Simulation summary

Cr1 O2 Sr1 (Cmcm, no. 63); r²SCAN; bulk elastic modulus 100 GPa
Fe3 H20 Mg5 (I-4, no. 82); r²SCAN; average volume per atom 7.0 Å^3/atom
(21-31)-oriented C1 Cs4 I3 N1 surface (R3m, no. 160); r²SCAN; E_surf 0.13 J/m²
Ca₃N₂ (calcium nitride) (P-4c2, no. 116); r²SCAN; net spin moment 0.00 Bohr magnetons per atom